substitutional Sc on an Hf site near the amorphous HfO₂/amorphous SiO₂ interface, 7-coordinated site (all O) in amorphous HfO₂, 0.0 Å away from interface 2; TASK (remark: one site in one model; one charge is only metastable; the glass itself may hold the carrier; involves a charge at which the stack's own anions bond to each other; the same calculation in HSE06 missed its lab check); transition level above valence band of amorphous HfO2 (+1/0) -0.16 eV; transition level above valence band of amorphous HfO2 (+1/-1) -0.17 eV
oxygen vacancy with incorporated hydrogen near the interface between amorphous HfO₂ and the amorphous Al₂O₃ beneath it, d_int = 0.1 Å (in a-Al₂O₃, from interface #1); r2SCAN (remark: one site in one model; one charge is only metastable; the glass itself may hold the carrier; the passivant doesn't stay bonded at the defect; the defect moves or rebonds away from this site; a nearby site is lower; a lower state of another sort isn't counted; includes a wider rearrangement of the stack; its depth differs with its charge; the same calculation in HSE06 missed its lab check); transition level above valence band of amorphous HfO2 (+3/+2) 4.64 eV